[r2SCAN] Ru atom dissolved interstitially in amorphous InGaZnO4, charge +4, mean over cells (remark: a learned potential made the glass): Bader charge of Ru at the transition state of migration = 1.67 e, transition-state total magnetic moment for migration = 2 Bohr magnetons, first-neighbor distance of Ru at the saddle point for migration = 1.81 Å, deformation energy of the glass at the diffusion transition state = 9.51 eV
[r2SCAN molecular dynamics] clean Mo(110), one impact of a neutral 15 eV Ar atom, incident along the normal, on a line that passes 0.87 Å from Mo at the top and 0.84 Å from Mo 2.1 Å below the top, slab at 0 K, depths below the host's highest atom, negative above it (remark: one trajectory, not a mean): kinetic energy of the substrate at t = 49.4 fs = 6.01 eV, kinetic energy of the substrate at t = 63.6 fs = 4.13 eV, kinetic energy of the substrate at t = 76.3 fs = 4.10 eV, kinetic energy of the substrate at t = 88.3 fs = 3.74 eV, kinetic energy of the substrate at t = 111.8 fs = 2.56 eV, kinetic energy of the substrate at t = 123.4 fs = 2.30 eV